Computed values

[r²SCAN+rVV10] bare (110) face of tungsten, reaction [C6H5N]H* + HfCl4 → [C6H5N]HfCl3* + HCl at a full inhibitor layer of aniline (bound by aniline → C6H6N* + ½ H2; 2.7 per nm²), less one molecule per cell,, A = 1.48 nm² per cell (remark: not checked against measurements; from a constrained structure, not a true saddle): E_TS relative to the separated reactants = -1.46 eV, activation barrier from the adsorbed state = 1.22 eV
[r²SCAN+rVV10] amorphous Si3N4 film surface with NH2 and NH site densities of 4.3 and 4.3 nm⁻², respectively, reaction [C9H21NO3Si]H* + Hf(NMe2)4 → [C9H21NO3Si]Hf(NMe2)3* + HNMe2 (Hf(NMe2)4 = tetrakis(dimethylamido)hafnium) at a full inhibitor layer of (3-aminopropyl)triethoxysilane (bound by APTES → SiC9H22NO3* + H*; 1.7 per nm²), less one molecule per cell,, A = 1.16 nm² per cell (remark: not checked against measurements; its edge-sharing tetrahedra may be unusually reactive; one patch of a glass that a learned potential made; the slab has a lower form): E_TS relative to the separated reactants = 0.52 eV, activation barrier from the adsorbed state = 1.60 eV, adsorbed-product state energy with respect to the isolated reactants = -0.11 eV, overall reaction energy, separated reactants to separated products = -0.30 eV
[rev-vdW-DF2//r²SCAN+rVV10] a-HfO2 with a surface OH coverage of 6.7 per nm², reaction [C3H4F3S]* + Hf(NMe2)4 → NMe2* + [C3H4F3S]Hf(NMe2)3 (Hf(NMe2)4 = tetrakis(dimethylamido)hafnium) at a full inhibitor layer of CF3C2H4SH (bound by CF3C2H4SH + OH* → C3H4SF3* + H2O; 3.3 per nm²), A = 1.19 nm² per cell (remark: not checked against measurements; from a constrained structure, not a true saddle; one patch of a glass that a learned potential made): E_TS relative to the separated reactants = 1.07 eV, activation barrier from the adsorbed state = 1.76 eV
[r²SCAN+rVV10] hydroxylated hexagonal La2O3(0001), with 10.0 OH per nm², reaction [C4H9S]* + Hf(NMe2)4 → NMe2* + [C4H9S]Hf(NMe2)3 (Hf(NMe2)4 = tetrakis(dimethylamido)hafnium) at a full inhibitor layer of butanethiol (bound by BuSH + OH* → C4H9S* + H2O; 5.8 per nm²), less one molecule per cell,, 1.20 nm² cell (remark: not checked against measurements; from a constrained structure, not a true saddle; other bonds change too; the slab has a lower form; the surface has many forms, and lower ones may exist): E_TS relative to the separated reactants = 3.39 eV, activation barrier from the adsorbed state = 4.13 eV
[rev-vdW-DF2//r²SCAN+rVV10] bare (111) face of copper, reaction Mo(PhEt)2 → C16H19Mo* + H* (by C-H scission; Mo(PhEt)2 = bis(ethylbenzene)molybdenum), A = 1.48 nm² per cell (remark: r2SCAN+rVV10 missed its lab check on barriers; a structure isn't fully relaxed; the path was followed in a higher electronic state; the saddle may be that of another motion): E_TS relative to the separated reactants = 0.28 eV
[rev-vdW-DF2//r²SCAN+rVV10] 0.50 ML O/Mo(110) in the (2×1) phase (3-fold hollow sites), reaction MoCl5 → MoCl4* + Cl* at a full inhibitor layer of butanethiol (bound by BuSH → C4H9S* + ½ H2; 5.0 per nm²), A = 1.82 nm² per cell (remark: not checked against measurements; from a constrained structure, not a true saddle): E_TS relative to the separated reactants = 1.37 eV
[HSE06-D3(BJ)//r²SCAN+rVV10] Si0.5Ge0.5(100)-(2×1), with one H on each dimer atom, reaction Si-H* + MoF6 → Si-MoF5* + HF, 1.22 nm² cell (remark: r2SCAN+rVV10 missed its lab check on barriers; a higher saddle may lie on the way; a structure isn't fully relaxed; one random arrangement of the alloy): E_TS relative to the separated reactants = 0.12 eV
[optB88-vdW//r²SCAN+rVV10] amorphous WO3 slab with a surface OH density of 4.1 per nm², modeling the native oxide on tungsten, reaction O-H* + MoO2Cl2 → O-MoO2Cl* + HCl at a full inhibitor layer of trimethoxy(propyl)silane (bound by Si(nPr)(OMe)3 + H* → SiC5H13O2* + CH4O; 2.0 per nm²), A = 1.46 nm² per cell (remark: not checked against measurements; from a constrained structure, not a true saddle; one patch of a glass that a learned potential made): E_TS relative to the separated reactants = 0.45 eV, activation barrier from the adsorbed state = 1.20 eV, change in transition-state energy due to the inhibitor (inhibited − uninhibited, most favorable site on each) = 0.72 eV